First-principles data

Q: What does r2SCAN+rVV10 give for a film of BaSe (100) on Zn3Mo2O9 (001)?
A: The work of separation (WoS) is 0.703 J m⁻², the minimum distance across the interface d_min is 2.39 angstrom and the interface dipole Δ is -1.07 eV.